3C-silicon carbide (F-43m), substitutional Mo impurity at the C site, 1×10²⁰ cm⁻³ defects in the +2 charge state, Mo displaced from the lattice site on relaxation, without phonon–carrier scattering by HSE06 (partly with r²SCAN force constants) + T-matrix and Boltzmann transport (remark: the same calculation in r2SCAN missed its lab check on dopants that give free carriers; the defect's scattering is probably a little low; from a small supercell, whose images affect the defect strongly) -> mean inverse phonon lifetime at 2 THz from defect-induced force-constant changes alone 0.51 ns⁻¹, mean inverse phonon lifetime at 3 THz from defect-induced force-constant changes alone 3.9 ns⁻¹, mean inverse phonon lifetime at 4 THz from defect-induced force-constant changes alone 34 ns⁻¹, mean inverse phonon lifetime at 6 THz from defect-induced force-constant changes alone 140 ns⁻¹, mean inverse phonon lifetime at 8 THz from defect-induced force-constant changes alone 160 ns⁻¹, mean inverse phonon lifetime at 12 THz from defect-induced force-constant changes alone 130 ns⁻¹